Computed values

- amorphous gallium-zinc oxide (2:1 Ga:Zn), Ga atom (bonded to 4 O at 1.80 to 1.89 Å) (the lower in coupling of 2 such), quenched structure 2, no defects: LAK on r²SCAN geometries (remark: such values missed their lab check; a learned potential made the glass) NQCC C_Q for Ga-71 -23.4 MHz
- c-boron nitride, vacancy-vacancy pair (v_N–v_B), charge +2, spin 1, about C3v symmetry, nucleus: B with 4 N at 1.56 to 1.57 Å, 3.86 Å from the atom with the most spin, mean of 6 alike: HSE06 (remark: in a test radical the isotropic part was over 25% off the all-electron value) a_iso(¹¹B) 0.60 MHz, b(¹¹B) (A∥ = a + 2b) 0.41 MHz
- 4H-SiC(0001), with one H on each top Si atom, reaction Si-H* + MoO2Cl2 → Si-MoO2Cl* + HCl (ligand exchange on a hydrogen-ended surface), 0.98 nm² cell: rev-vdW-DF2//r²SCAN+rVV10 (remark: not checked against measurements; on the hexagonally stacked one of this polytype's two terraces) pre-reaction adsorption energy, negative when bound -0.24 eV, energy change from the separated reactants to the separated products, at the energetically preferred site found 1.26 eV
- gas-phase dissociative ionization e⁻ + GePhCl3 → GeCl3 + Ph⁺ + 2 e⁻: B2GP-PLYP-D3(BJ)//ωB97X-D3(BJ) (remark: not checked against measurements) 0 K thermochemical limit for the reaction 12.02 eV
- amorphous SiO2 with 4.1 OH per nm², reaction O-[C4H12NSi]* + WF6 → O-WF5* + [C4H12NSi]F at a full inhibitor layer of bis(dimethylamino)dimethylsilane (bound by SiMe2(NMe2)2 + H* → SiC4H12N* + C2H7N; 2.1 per nm²), 1.45 nm² cell: HSE06-D3(BJ)//r²SCAN+rVV10 (remark: not checked against measurements; one patch of a glass that a learned potential made; the slab has a lower form) E_TS − E(separated reactants) 1.38 eV, transition-state energy relative to the adsorbed state 1.84 eV, reaction energy with the products still adsorbed, referenced to the separated reactants -0.16 eV, overall energy change of reaction from isolated reactants to isolated products -0.36 eV
- clean (10-10) surface of GaN, reaction Ga(CH3)3(g) → Ga(CH3)2* + CH3* (dissociative adsorption; Ga(CH3)2 goes to the N atom and CH3 to the Ga atom) at two top atoms that surface each other across a trough (bare Ga and bare N), cell cross-section 1.32 nm² parallel to the surface: r²SCAN+rVV10 (remark: this method missed its lab check on barriers) forward reaction barrier from the adsorbed state 0.02 eV, saddle-point energy relative to the separated reactants -1.65 eV, reverse activation barrier E_a(rev) 0.36 eV
- Bi4 cluster adsorbed on the clean (-111) surface of monoclinic HfO2, best structure from the search, no reaction with the substrate: rev-vdW-DF2 (remark: the same calculation in r2SCAN+rVV10 missed its lab check) energy per atom to break the cluster up completely into isolated adatoms on the surface 1.43 eV, energy to remove one atom from the cluster as an isolated adatom 2.05 eV, E_b/n relative to isolated gas-phase atoms (positive = bound) 2.50 eV, fragmentation energy, N → 2 + 2 atoms, both fragments adsorbed 1.84 eV
- InGaZnO4 (R3m) with Al on 6.25% of the Ga sites (7.7×10²⁰ cm⁻³), crystal with Ga and Zn in separate layers, periodic array of neutral dopants, at the undoped r2SCAN lattice, no spin-orbit coupling: TASK on r²SCAN geometries (remark: not checked against measurements) E_V(doped) − E_V(undoped) with the host cores aligned -0.006 eV, fraction of spectral weight preserved at the valence band edge 100 %, Al share of the VB edge 0.0 %, dopant-induced CB edge shift (host-core reference) 0.028 eV, Bloch character retained by the conduction band edge 100 %, fraction of the conduction band edge state on aluminum 0.4 %
- reaction H2O + GeH(GeH3)3 → H2 + Ge(OH)(GeH3)3 in aqueous solution, solutes in molecular (undissociated) form, 1 M in pure water, implicit solvation only: LC-ωPBE-D3(BJ)/SMD//B3LYP-D4 (remark: checked against only a few measurements) free-energy change ΔG from reactants to products at 25 °C 13.9 kJ/mol
- wolfram (W) (space group Im-3m), shear plane (110), shear direction [1-10], remaining stresses zero: PBEsol τ_true at shear strain γ = 17.5% 19.4 GPa, τ_true at shear strain γ = 19.2% 18.9 GPa, τ_true at shear strain γ = 21% 17.8 GPa
- atomic F adsorbed on Mo(321) precovered with 10.8 F per nm², 1.11 nm² cell: r²SCAN+rVV10//rev-vdW-DF2 (remark: the same calculation in rev-vdW-DF2 missed its lab check on clean surfaces) E_ad (negative = bound) -4.58 eV, change in adsorption energy relative to the clean surface (positive = weaker binding) 1.23 eV
- Si(NHSiH3)2F-NHSiH3 + HCl reaction in water (Si–N bond breaking, silicon nitride cluster model), 1 M pre-complexed etchant, +3 explicit H2O, associative route: r²SCAN-D4/SMD//B3LYP-D4 (remark: this method missed its lab check; the change with temperature is unreliable; ωB97M-V's Si-N barriers are far below those from measured etch rates) lg(k/s⁻¹) per bond from Eyring theory at 80 °C and c(preassociated etchant) = 1 mol/L 0.2
- amorphous Ga-Zn oxide (Ga:Zn = 1:2), Ga atom (neighbours O at 1.81, 1.84 and 1.99 Å; nearest metal Zn at 2.68 Å; 1.67 Å from the defect) with the most spin in its sphere at an O vacancy holding one H (charge 0; as H on metal; the missing O was bonded to 3 Ga; nearest metals Ga at 1.7 Å, Ga at 1.9 Å, Ga at 2.1 Å, Zn at 2.6 Å and Zn at 3.4 Å): LAK on r²SCAN geometries (remark: a learned potential made the glass; it may ionize in a larger cell; this form is never the stable one in HSE06) s-orbital spin population in the atom's PAW sphere 0.113 electrons, on-site p spin magnetisation within the PAW radius 0.106 electrons, n_d↑ − n_d↓ in the atom's PAW sphere 0.007 electrons
- gas-phase reaction ZrCl3(Me-amd) → ZrCl2(Me-amd) + Cl, Me-amd: N,N'-dimethylacetamidinato: a collision-limit estimate on ωB97M-V//PBE0-D3(BJ) (remark: not checked against measurements) upper-limit estimate of log10(k_∞ / s⁻¹) at T = 200 °C -34.5, upper-limit estimate of log10(k_∞ / s⁻¹) at T = 300 °C -25.7, upper-limit estimate of log10(k_∞ / s⁻¹) at T = 400 °C -19.4
- amorphous mixed oxide of indium, gallium and zinc in the atomic proportions 5:1:6, O atom (bonded to 1 In, 1 Ga and 1 Zn at 1.82 to 2.12 Å), quenched structure 4, no defects: r²SCAN with semicore states (remark: such values missed their lab check; a learned potential made the glass) ¹⁷O quadrupole coupling constant (C_Q) 4.89 MHz
- amorphous mixed oxide of indium, gallium and zinc in the atomic proportions 1:1:4, O atom (bonded to 1 Ga and 3 Zn; 3.56 Å from the defect) at an O vacancy holding one H (charge +1; as H on metal; the missing O was bonded to 4 Zn; nearest metals Zn at 1.9 Å, Zn at 2.1 Å, Zn at 2.4 Å, Zn at 2.8 Å and Zn at 2.9 Å): r2SCAN (remark: such values missed their lab check; a learned potential made the glass) ¹⁷O quadrupole coupling constant (C_Q) 1.91 MHz, asymmetry parameter of the nuclear quadrupole interaction 0.75
- amorphous mixed oxide of indium, gallium and zinc in the atomic proportions 1:3:2, quenched structure 3, no defects: HSE06 ΔSCF on r²SCAN geometries (remark: such values missed their lab check; a learned potential made the glass) avg. O 1s − In 3d BE separation shift (sample minus In2O3 crystal) 0.04 eV, shift in the mean binding-energy separation (O 1s minus Ga 2p) with respect to crystalline β-Ga2O3 -0.28 eV, avg. O 1s − Zn 2p BE separation shift (sample minus ZnO crystal) -0.31 eV
- nickel monoaluminide (NiAl) (space group Pm-3m), Ni-on-Al antisite defect: r²SCAN + dilute-defect thermodynamics (remark: not checked against measurements) effective energy of formation of the defect at low temperature, stoichiometric crystal 0.68 eV
- dissociation of rearranged SbH2Br⁺ into SbHBr and H⁺ in the gas phase: ωB97M-V//ωB97X-D3(BJ) (remark: not checked against measurements) dissociation energy at 0 K 7.03 eV
- gas-phase dissociation AlH2Ph⁻ → AlHPh + H⁻: ωB97M-V//ωB97X-D3(BJ) (remark: not checked against measurements) dissociation energy at 0 K 3.26 eV
- SiClI3* → SiClI2* + I* on Si-terminated TiSi(210) (b < c < a): optB88-vdW//rev-vdW-DF2 (remark: the same calculation in rev-vdW-DF2 missed its lab check; it probably has a faster way to split) transition-state energy referenced to the vapour-phase reactant -2.27 eV
- perovskite SrHfO3 with 1 Ga_Hf and 1 Ta_Hf substitutions in 8 formula units, most stable configuration found, cell and ions fully relaxed, P-1 symmetry: DD-PBE0 on r²SCAN+rVV10 geometries (remark: not checked against measurements) calculated E_gap 5.6 eV
- indium gallium zinc oxide (InGaZnO4) (space group P2/m), Li-Li pair (Li_Zn–Li_Zn), ordered-cation model, ground-state structure for each q: DD-r²SCAN (remark: the pair may not be bound; not checked against measurements) P_min (q = -2, E_F at VBM), lowest principal value of the elastic dipole tensor P_ij (P > 0 for expansion) -12.0 eV, middle of the three eigenvalues of the elastic dipole P, charge state q = -2, Fermi level pinned at the VBM, P > 0 for expansion -3.1 eV, largest elastic dipole eigenvalue at charge -2, Fermi energy at the valence-band maximum (positive if the lattice expands) -0.7 eV
- hydrogenated silicon nitride glass (SiN:H, H atomic fraction 20%) represented by Si44N62H26, reaction Si-N + H2S → Si-SH + H-N of one molecule with one Si-N bond, attack at the Si of one SiN4 unit, 1.75 Å bond taken as typical, leaving N shared by 3 Si at 112° and 124° to this bond: transition-state theory on r²SCAN+rVV10 (remark: not checked against measurements; the glass is a bond-switching model; other bonds change too; may be several orders of magnitude too high; the attacked bond doesn't fully break; no tunnelling or back reaction) log10 of the rate constant in s⁻¹ from the pre-reaction complex at 25 °C -72.7, log10 of the reaction rate per bond in s⁻¹ at 25 °C, in equilibrium with the gas at 1 bar -97.2
- cyclo[C(CHCH3)CHCHCHCH]* → cyclo[C(CHCH2)CHCHCHCH]* + H* on Rh(211): harmonic transition-state theory on RPBE//rev-vdW-DF2 log10 of the forward rate constant in s⁻¹ at 200 °C 9.0, log10 of the forward rate constant in s⁻¹ at 300 °C 9.6, log10 of the forward rate constant in s⁻¹ at 400 °C 10.0, log10 of the reverse rate constant in s⁻¹ at 300 °C, per site at unit coverages 5.8, log10 of the reactive sticking probability at 300 °C 0.0
- cubic strontium titanium oxide, P-for-Sr substitution: r2SCAN d_NN(P–O) at q = +3 1.50 angstrom, distance of the P atom from the lattice site, charge +3 1.08 angstrom, d_NN(P–O) at q = +1 1.66 angstrom, distance of the P atom from the lattice site, charge +1 1.00 angstrom
- Si in place of one Ru atom 2.3 Å below the Ru(10-11) surface: RPBE on rescaled rev-vdW-DF2 geometries (remark: the same calculation in rev-vdW-DF2 missed its lab check on pure metals) energy to replace one ruthenium atom with silicon using the elemental solids as reservoirs -0.37 eV, energy of segregation from the corresponding site 4.4 Å deep to this site (negative if favorable) 0.04 eV
- initially clean Si(111)-(2×2) adatom–rest-atom surface after adsorption of 3.9 H atoms per nm², reaction H(g) → H(surface), simulation cell with a 1.53 nm² cross-section parallel to the surface: RPBE//r²SCAN+rVV10 (remark: r2SCAN+rVV10 missed its lab check on metals) cumulative average reaction energy up to this coverage, starting from zero -3.02 eV
- gaseous (hexafluoroacetylacetonato)(vinyltrimethylsilane)copper (Cu(hfac)(vtms)), C atom (bonded to H and 2 C), single molecule in vacuum: r²SCAN+rVV10 C-H bond distance 1.08 angstrom, minimum C–C bond length 1.39 angstrom, longest C–C bond length 1.40 angstrom
- aqueous cleavage of the Si-H bond of Si-H on the dimer of a nine-atom cage cut from Si(100) and capped with H (a cluster model of silicon) by F⁻, explicit solvation by 3 further H2O, 1 mol dm⁻³ etchant, by an associative mechanism: ωB97M-V/SMD//B3LYP-D4 (remark: this method missed its lab check) electronic energy of the post-reaction complex with respect to the separated reactants -52.3 kJ/mol
- amorphous Si3N4 with 4.3 NH2 and 4.3 NH per nm², reaction N-H* + SiHCl3 → N-SiCl3* + H2, 1.16 nm² cell, gas at 10 Pa: transition-state theory on r²SCAN+rVV10 (remark: this method missed its lab check on sticking probabilities; includes a surface proton's move; its edge-sharing tetrahedra may be unusually reactive; one patch of a glass that a learned potential made; other bonds change too; the slab has a lower form; with estimated vibrations) base-10 logarithm of the per-site net rate in s⁻¹ at 150 °C, assuming no competing reactions -1.8, base-10 logarithm of the per-site net rate in s⁻¹ at 250 °C, assuming no competing reactions -1.7, base-10 logarithm of the per-site net rate in s⁻¹ at 350 °C, assuming no competing reactions -1.6, base-10 logarithm of the per-site net rate in s⁻¹ at 450 °C, assuming no competing reactions -1.5
- otherwise clean germanium(001)-2×1, strained by +1.5% in-plane, reaction SiH2* → SiH* + H* (decomposition of an adsorbed fragment; the group's H moves to a surface Ge atom that is two bonds from its site) bridging the two atoms of one dimer (Ge and Ge), cell cross-section 2.64 nm² parallel to the surface: r²SCAN+rVV10 (remark: not checked against measurements) energy of reaction 0.32 eV